Relaxed structures from a DFT study of Sb on Al's site at the Sb core of the 30° Shockley partial in AlSb (F-43m)

They can include metastable forms and reference structures, such as a clean host or a free molecule. Learned potentials proposed many of the starting structures, and made any amorphous part.

The defect in the dipole's cell (Al287Sb289, charge +2), relaxed in r2SCAN:
576
Lattice="23.3494 -21.4254 1.0394 22.1577 21.4254 -0.9375 0 0 17.4789" pbc="T T T"
Sb 13.612 10.259 -0.4
Al 16.158 11.138 -0.263
Al 31.292 11.127 -0.33
Sb 18.736 6.691 -0.213
Sb 26.311 6.667 -0.179
Al 28.827 7.548 -0.238
Al 21.271 7.569 -0.176
Sb 21.232 10.24 -0.19
Sb 28.788 10.222 -0.242
Al 23.758 11.122 -0.185
Sb 16.183 13.816 -0.234
Al 18.724 14.7 -0.156
Al 26.271 14.682 -0.18
Al 18.826 4.025 -0.14
Al 26.392 3.996 -0.118
Sb 23.754 13.798 -0.146
Sb 18.79 17.375 -0.063
Sb 26.292 17.36 -0.094
Al 24.012 0.436 0.039
Al 21.326 18.282 -0.036
Al 16.636 0.495 0.056
Al 14.141 -3.255 0.309
Al 29.273 -3.117 0.253
Sb 31.911 -7.557 0.421
Sb 34.465 -3.908 0.416
Al 11.679 -6.897 0.497
Al 34.444 -6.61 0.523
Sb 11.696 -4.254 0.494
Sb 9.129 -7.639 0.641
Al 6.635 -3.169 0.768
Al 37.026 -3.065 0.91
Sb 6.716 -0.467 0.933
Al 4.248 0.488 1.055
Sb 44.899 -0.463 1.168
Al 42.398 0.447 1.233
Sb 4.602 3.145 1.321
Sb 37.194 -0.406 1.367
Al 7.153 4.041 1.383
Sb 7.225 6.71 1.49
Al 37.578 4.075 1.616
Sb 37.619 6.737 1.656
Al 9.772 7.565 1.7
Sb 12.441 3.254 1.812
Sb 35.072 3.255 1.809
Al 32.587 7.611 1.804
Sb 32.566 10.274 1.831
Al 12.343 11.18 1.761
Sb 10.3 -0.707 1.929
Sb 14.913 6.707 1.869
Sb 30.094 6.675 1.938
Sb 17.431 10.253 1.936
Al 15.053 4.041 1.96
Al 30.162 3.998 2.004
Sb 22.531 6.674 2.018
Al 17.466 7.581 1.961
Al 25.055 7.557 2.007
Sb 25.014 10.23 1.996
Al 19.969 11.133 1.993
Al 27.533 11.109 1.952
Sb 19.978 13.808 2.032
Sb 27.519 13.784 1.988
Al 22.506 14.697 2.05
Sb 32.741 -0.454 2.119
Sb 20.085 3.118 2.069
Sb 27.655 3.106 2.07
Al 22.614 4.004 2.082
Sb 22.556 17.373 2.143
Al 25.076 18.28 2.119
Sb 25.306 -0.459 2.219
Al 27.819 0.434 2.181
Al 20.266 0.454 2.242
Sb 17.752 -0.461 2.291
Sb 12.85 0.443 2.283
Sb 20.399 -18.299 2.396
Al 22.915 -17.389 2.359
Sb 22.988 -14.714 2.442
Al 22.994 -6.691 2.449
Sb 22.934 -4.017 2.376
Al 17.902 -3.139 2.406
Al 25.457 -3.128 2.381
Al 17.97 -13.811 2.506
Al 25.511 -13.819 2.451
Sb 17.977 -11.139 2.534
Sb 25.543 -11.144 2.482
Al 20.493 -10.254 2.485
Al 28.073 -10.254 2.529
Sb 20.474 -7.579 2.467
Sb 28.071 -7.579 2.499
Sb 15.399 -4.051 2.504
Sb 30.565 -4.01 2.48
Al 33.092 -3.076 2.532
Al 15.424 -6.738 2.552
Al 30.604 -6.685 2.581
Al 10.406 -3.344 2.627
Al 35.056 0.717 2.618
Sb 33.164 -11.17 2.688
Al 12.934 -10.303 2.675
Sb 12.919 -7.633 2.71
Sb 35.716 -7.552 2.74
Al 7.872 -6.769 2.842
Sb 7.878 -4.092 2.908
Al 38.266 -6.698 2.981
Al 8.078 0.521 3.046
Sb 38.325 -4.021 3.07
Al 40.886 -3.143 3.17
Sb 3.08 -0.463 3.241
Al 0.582 0.46 3.301
Sb 41.152 -0.474 3.399
Al 38.653 0.398 3.503
Sb 8.478 3.122 3.563
Sb 38.802 3.099 3.751
Sb 11.074 6.634 3.911
Al 36.365 7.602 3.861
Al 11.036 3.937 3.994
Al 33.869 4.174 4.005
Sb 33.828 6.814 3.996
Al 13.614 7.569 4.038
Sb 13.612 10.257 3.972
Al 31.308 11.127 4.037
Al 28.836 7.562 4.128
Sb 28.796 10.235 4.126
Al 16.155 11.143 4.111
Sb 16.173 13.824 4.141
Sb 16.273 3.132 4.198
Sb 31.427 3.104 4.176
Al 18.823 4.017 4.239
Al 26.394 3.997 4.248
Sb 18.731 6.685 4.163
Sb 26.321 6.671 4.189
Al 21.267 7.567 4.197
Sb 21.233 10.24 4.179
Al 23.76 11.126 4.185
Sb 23.765 13.803 4.222
Al 18.715 14.701 4.22
Al 26.285 14.691 4.191
Al 31.523 0.408 4.33
Sb 23.88 3.109 4.276
Sb 18.77 17.376 4.319
Sb 26.335 17.374 4.272
Al 21.304 18.281 4.34
Sb 21.544 -0.455 4.418
Sb 29.021 -0.462 4.412
Al 24.051 0.44 4.396
Al 16.508 0.486 4.449
Sb 24.16 -18.289 4.538
Al 19.143 -17.402 4.597
Al 26.69 -17.379 4.554
Sb 26.774 -14.705 4.64
Al 21.727 -13.824 4.635
Sb 24.259 -7.58 4.644
Sb 19.162 -4.026 4.589
Sb 26.732 -4.022 4.589
Al 21.674 -3.127 4.553
Al 29.259 -3.122 4.63
Sb 19.212 -14.722 4.674
Al 29.306 -13.811 4.709
Sb 21.749 -11.146 4.667
Sb 29.354 -11.133 4.727
Al 16.72 -10.269 4.731
Al 24.271 -10.255 4.664
Sb 16.702 -7.595 4.723
Al 19.215 -6.702 4.655
Al 26.787 -6.695 4.671
Al 14.109 -3.24 4.688
Sb 14.213 -11.165 4.828
Al 31.894 -10.245 4.848
Sb 31.916 -7.553 4.79
Sb 34.484 -3.906 4.78
Sb 14.007 -0.532 4.763
Al 11.621 -6.722 4.879
Al 34.451 -6.609 4.89
Sb 11.584 -4.009 4.908
Sb 9.125 -7.625 5.014
Al 6.698 -3.162 5.145
Al 35.116 0.716 5.234
Al 37.067 -3.098 5.259
Sb 6.958 -0.476 5.267
Al 4.422 0.462 5.386
Sb 44.82 -0.462 5.562
Al 42.32 0.449 5.639
Sb 37.431 -0.474 5.715
Sb 4.627 3.132 5.682
Al 7.17 4.026 5.761
Sb 7.24 6.701 5.851
Al 37.605 4.077 5.955
Sb 37.628 6.739 6.025
Sb 35.116 3.232 6.133
Al 9.785 7.56 6.07
Al 12.343 11.183 6.132
Sb 12.403 3.061 6.22
Sb 14.902 6.676 6.247
Al 32.58 7.621 6.207
Sb 32.563 10.281 6.215
Al 14.955 4 6.347
Al 30.151 4.004 6.341
Sb 30.088 6.68 6.308
Al 17.448 7.568 6.334
Sb 17.429 10.243 6.304
Al 27.531 11.104 6.323
Sb 20.092 3.119 6.441
Sb 27.646 3.106 6.44
Sb 22.533 6.674 6.386
Al 25.056 7.555 6.374
Sb 25.012 10.227 6.365
Al 19.966 11.127 6.362
Sb 19.981 13.802 6.397
Sb 27.512 13.776 6.364
Al 22.508 14.696 6.415
Sb 32.961 -0.393 6.473
Al 22.617 4.004 6.452
Sb 22.564 17.373 6.5
Al 25.084 18.284 6.474
Sb 17.781 -0.463 6.617
Sb 25.273 -0.463 6.612
Al 27.775 0.434 6.583
Al 20.286 0.454 6.581
Al 22.901 -17.387 6.733
Sb 20.382 -18.297 6.77
Sb 22.982 -14.712 6.813
Al 25.505 -13.811 6.824
Sb 20.471 -7.578 6.845
Al 22.991 -6.692 6.824
Sb 22.929 -4.018 6.754
Sb 30.591 -3.987 6.844
Al 17.898 -3.138 6.762
Al 25.451 -3.131 6.755
Al 17.977 -13.809 6.874
Sb 17.979 -11.137 6.91
Sb 25.544 -11.136 6.852
Al 20.494 -10.252 6.858
Al 28.075 -10.245 6.902
Sb 28.081 -7.568 6.869
Al 15.429 -6.74 6.911
Al 30.616 -6.669 6.948
Sb 15.399 -4.057 6.869
Al 33.124 -3.041 6.889
Al 12.603 0.466 6.884
Al 12.933 -10.306 7.011
Sb 12.923 -7.639 7.008
Sb 33.167 -11.174 7.054
Sb 35.712 -7.549 7.113
Al 7.862 -6.777 7.223
Al 10.36 -3.286 7.211
Sb 7.856 -4.112 7.316
Al 38.259 -6.693 7.363
Sb 38.306 -4.013 7.468
Sb 3.117 -0.455 7.538
Al 40.865 -3.132 7.553
Al 0.617 0.461 7.619
Al 7.979 0.503 7.575
Sb 10.335 -0.669 7.838
Sb 41.057 -0.457 7.821
Al 38.551 0.473 7.964
Sb 8.453 3.125 7.954
Sb 38.785 3.147 8.135
Al 36.362 7.607 8.227
Al 11.039 3.944 8.324
Al 33.868 4.051 8.348
Sb 11.064 6.636 8.288
Sb 13.612 10.258 8.34
Sb 33.852 6.724 8.354
Al 13.604 7.57 8.403
Al 31.292 11.129 8.41
Sb 16.283 3.122 8.55
Sb 31.392 3.131 8.534
Sb 18.735 6.69 8.53
Al 28.827 7.548 8.502
Sb 21.231 10.24 8.55
Sb 28.788 10.221 8.498
Al 16.157 11.138 8.478
Sb 16.184 13.816 8.506
Al 31.609 0.469 8.616
Sb 23.875 3.106 8.65
Al 18.812 4.022 8.603
Al 26.392 3.996 8.622
Sb 26.311 6.667 8.561
Al 21.268 7.568 8.565
Al 23.757 11.122 8.555
Sb 23.753 13.797 8.594
Al 18.723 14.7 8.584
Al 26.269 14.684 8.561
Sb 26.293 17.361 8.645
Sb 29.099 -0.452 8.746
Sb 18.79 17.375 8.676
Al 21.326 18.283 8.703
Sb 21.496 -0.454 8.804
Al 24.011 0.436 8.781
Al 16.579 0.47 8.794
Sb 24.168 -18.289 8.898
Al 26.698 -17.38 8.911
Al 21.655 -3.125 8.925
Sb 14.129 -0.5 8.88
Al 19.142 -17.395 8.976
Sb 19.21 -14.717 9.048
Sb 26.778 -14.707 9
Al 21.726 -13.821 9.008
Sb 21.753 -11.144 9.038
Al 24.275 -10.252 9.035
Sb 24.265 -7.576 9.013
Al 19.199 -6.696 9.027
Al 26.793 -6.688 9.039
Sb 19.14 -4.019 8.964
Sb 26.743 -4.014 8.956
Al 14.133 -3.186 9.05
Al 29.273 -3.117 8.993
Al 29.314 -13.822 9.073
Sb 29.356 -11.141 9.095
Al 16.707 -10.267 9.103
Sb 16.685 -7.591 9.1
Sb 14.19 -11.145 9.197
Al 31.894 -10.249 9.216
Sb 31.912 -7.557 9.159
Al 11.679 -6.883 9.241
Sb 34.465 -3.907 9.155
Al 34.444 -6.609 9.263
Sb 11.707 -4.249 9.252
Sb 9.131 -7.638 9.382
Al 6.632 -3.153 9.515
Al 37.026 -3.064 9.65
Sb 6.684 -0.458 9.681
Al 4.235 0.491 9.79
Sb 44.897 -0.463 9.908
Al 42.396 0.447 9.973
Sb 37.197 -0.406 10.107
Sb 4.599 3.146 10.059
Al 7.158 4.026 10.132
Sb 7.231 6.701 10.232
Al 37.579 4.075 10.356
Sb 37.619 6.738 10.395
Al 9.779 7.562 10.436
Sb 35.072 3.256 10.549
Al 32.586 7.611 10.543
Al 12.343 11.181 10.499
Sb 12.44 3.08 10.55
Sb 14.914 6.692 10.606
Sb 32.566 10.273 10.57
Al 14.967 4.02 10.69
Al 30.162 3.998 10.744
Sb 30.094 6.674 10.678
Al 17.453 7.578 10.7
Al 25.052 7.555 10.747
Sb 25.012 10.228 10.735
Sb 17.432 10.251 10.675
Al 19.967 11.133 10.732
Al 27.53 11.108 10.691
Sb 27.517 13.78 10.726
Sb 10.427 -0.675 10.755
Sb 20.081 3.118 10.808
Sb 27.655 3.105 10.81
Al 22.607 4.003 10.822
Sb 22.529 6.673 10.757
Sb 19.978 13.808 10.771
Al 22.505 14.697 10.789
Sb 32.743 -0.454 10.859
Al 27.817 0.434 10.921
Sb 22.556 17.373 10.882
Al 25.075 18.28 10.856
Sb 17.735 -0.451 11.032
Sb 25.303 -0.459 10.961
Al 12.805 0.457 10.982
Al 20.246 0.452 10.984
Sb 20.397 -18.299 11.135
Al 22.912 -17.388 11.098
Sb 22.932 -4.016 11.117
Al 17.883 -3.125 11.145
Al 25.455 -3.128 11.121
Sb 22.987 -14.714 11.181
Al 17.97 -13.81 11.247
Al 25.511 -13.819 11.191
Sb 25.543 -11.143 11.222
Al 20.492 -10.252 11.225
Sb 20.472 -7.577 11.208
Sb 28.071 -7.578 11.239
Al 22.992 -6.689 11.19
Sb 15.383 -4.04 11.241
Sb 30.566 -4.011 11.219
Sb 17.977 -11.138 11.276
Al 28.073 -10.254 11.268
Al 15.419 -6.72 11.292
Al 30.605 -6.686 11.32
Al 33.093 -3.076 11.272
Sb 33.164 -11.171 11.426
Al 12.934 -10.302 11.414
Sb 12.921 -7.636 11.448
Al 10.388 -3.294 11.359
Al 35.057 0.717 11.358
Sb 35.716 -7.551 11.48
Al 7.867 -6.766 11.58
Sb 7.879 -4.099 11.644
Al 38.267 -6.697 11.72
Al 8.151 0.464 11.742
Sb 38.325 -4.02 11.809
Al 40.887 -3.142 11.91
Sb 3.073 -0.462 11.981
Al 0.579 0.46 12.043
Sb 41.154 -0.474 12.141
Al 38.655 0.397 12.244
Sb 8.489 3.089 12.294
Sb 38.802 3.099 12.49
Al 11.056 3.932 12.647
Sb 11.073 6.628 12.648
Al 36.366 7.602 12.6
Al 33.87 4.174 12.744
Sb 33.828 6.814 12.735
Sb 13.613 10.257 12.709
Al 13.608 7.568 12.762
Al 16.154 11.144 12.848
Al 31.307 11.127 12.775
Sb 16.261 3.121 12.912
Sb 31.427 3.104 12.915
Sb 18.729 6.682 12.898
Sb 26.32 6.67 12.928
Al 21.263 7.565 12.934
Al 28.835 7.561 12.867
Sb 21.232 10.238 12.918
Sb 28.795 10.234 12.865
Al 23.759 11.125 12.924
Sb 16.174 13.824 12.88
Al 26.284 14.691 12.927
Sb 23.878 3.109 13.014
Al 18.802 4.012 12.972
Al 26.392 3.996 12.988
Sb 23.764 13.802 12.961
Al 18.715 14.702 12.959
Sb 26.334 17.373 13.009
Al 24.045 0.44 13.137
Al 31.523 0.408 13.069
Sb 18.771 17.377 13.059
Al 21.306 18.281 13.08
Sb 21.536 -0.454 13.157
Sb 29.022 -0.462 13.151
Al 16.42 0.464 13.178
Sb 24.157 -18.289 13.276
Al 19.143 -17.402 13.337
Al 26.687 -17.378 13.288
Sb 19.154 -4.02 13.325
Sb 26.732 -4.022 13.328
Al 21.667 -3.125 13.292
Sb 13.895 -0.48 13.279
Sb 19.212 -14.722 13.414
Sb 26.774 -14.705 13.379
Al 21.727 -13.824 13.374
Al 29.308 -13.813 13.443
Sb 21.749 -11.146 13.406
Al 24.271 -10.255 13.403
Sb 24.258 -7.58 13.383
Al 19.211 -6.696 13.395
Al 26.787 -6.695 13.41
Al 14.095 -3.154 13.407
Al 29.259 -3.123 13.369
Sb 29.355 -11.134 13.466
Al 16.718 -10.263 13.472
Sb 16.699 -7.588 13.461
Sb 31.916 -7.554 13.53
Sb 34.484 -3.906 13.52
Sb 14.213 -11.165 13.566
Al 31.895 -10.246 13.585
Al 11.622 -6.718 13.613
Al 34.451 -6.609 13.629
Sb 11.592 -4.015 13.62
Sb 9.126 -7.627 13.748
Al 6.696 -3.162 13.87
Al 37.067 -3.098 13.998
Sb 6.964 -0.477 13.974
Al 35.116 0.716 13.973
Al 4.433 0.459 14.115
Sb 44.824 -0.462 14.307
Al 42.323 0.449 14.382
Sb 4.625 3.13 14.414
Sb 37.431 -0.474 14.456
Al 7.168 4.019 14.46
Sb 7.239 6.695 14.587
Al 37.605 4.077 14.695
Sb 37.628 6.739 14.764
Al 9.782 7.56 14.789
Sb 12.401 3.073 14.922
Sb 35.116 3.232 14.873
Al 32.58 7.621 14.947
Al 12.343 11.182 14.867
Sb 14.903 6.678 14.976
Sb 30.088 6.68 15.047
Sb 17.429 10.244 15.041
Sb 32.564 10.281 14.953
Al 14.953 4.003 15.053
Al 30.151 4.004 15.081
Sb 22.532 6.673 15.124
Al 17.449 7.569 15.066
Al 25.055 7.554 15.112
Sb 25.012 10.226 15.104
Al 19.967 11.128 15.1
Al 27.531 11.103 15.061
Sb 19.982 13.803 15.136
Sb 27.512 13.776 15.101
Sb 32.962 -0.393 15.212
Sb 20.088 3.118 15.171
Sb 27.646 3.106 15.179
Al 22.614 4.003 15.189
Al 22.509 14.696 15.153
Sb 22.566 17.373 15.24
Al 25.087 18.283 15.211
Sb 17.761 -0.458 15.328
Sb 25.273 -0.463 15.35
Al 27.775 0.434 15.321
Al 20.273 0.453 15.318
Sb 20.383 -18.297 15.51
Al 22.902 -17.388 15.472
Sb 22.928 -4.018 15.491
Al 17.895 -3.132 15.501
Al 25.45 -3.131 15.494
Al 12.63 0.46 15.468
Sb 22.982 -14.713 15.553
Al 17.976 -13.808 15.613
Al 25.505 -13.812 15.562
Sb 17.979 -11.137 15.648
Sb 25.544 -11.136 15.591
Al 20.494 -10.252 15.597
Al 28.075 -10.245 15.639
Sb 20.47 -7.577 15.582
Sb 28.081 -7.568 15.608
Al 15.425 -6.73 15.647
Al 22.991 -6.692 15.562
Sb 15.39 -4.042 15.569
Sb 30.591 -3.988 15.583
Al 33.124 -3.041 15.629
Al 12.934 -10.307 15.75
Sb 12.923 -7.641 15.742
Al 30.616 -6.669 15.687
Sb 33.166 -11.173 15.796
Sb 35.712 -7.55 15.853
Al 10.364 -3.306 15.908
Al 7.863 -6.781 15.956
Sb 7.855 -4.114 16.046
Al 38.259 -6.693 16.101
Sb 38.306 -4.014 16.208
Al 40.865 -3.133 16.293
Sb 3.135 -0.457 16.277
Al 7.981 0.495 16.277
Al 0.628 0.459 16.363
Sb 10.36 -0.667 16.482
Sb 41.057 -0.457 16.562
Al 38.551 0.473 16.704
Sb 8.425 3.12 16.679
Sb 38.785 3.147 16.875
Al 10.991 3.957 16.973
Sb 11.066 6.648 17.031
Al 36.362 7.607 16.967
Al 33.868 4.051 17.087
Sb 33.853 6.724 17.093
Al 13.612 7.571 17.129
Sb 16.287 3.131 17.27
Sb 31.392 3.132 17.273
Al 31.609 0.469 17.355
Sb 23.875 3.106 17.387
Sb 14.181 -0.552 17.466
Sb 21.497 -0.455 17.535
Sb 29.1 -0.452 17.484
Sb 24.171 -18.29 17.638
Al 26.701 -17.383 17.645
Al 19.143 -17.396 17.716
Sb 26.778 -14.709 17.74
Al 21.727 -13.822 17.746
Sb 19.143 -4.021 17.696
Sb 26.743 -4.014 17.695
Al 21.659 -3.126 17.663
Sb 19.211 -14.717 17.786
Al 29.312 -13.821 17.803
Sb 21.753 -11.145 17.776
Sb 29.355 -11.14 17.833
Al 16.708 -10.267 17.84
Al 24.275 -10.252 17.774
Sb 16.685 -7.59 17.832
Sb 24.266 -7.577 17.751
Al 19.201 -6.699 17.765
Al 26.794 -6.688 17.778
Sb 14.191 -11.145 17.937
Al 31.893 -10.248 17.954
